orthorhombic MgFeIn4O8 (space group P2221, orthorhombic); r2SCAN+U; ρ_calc 6.25 g/cm3; energy above the convex hull of competing phases 34 meV atom⁻¹; DOS at E_F 0.04 per eV per atom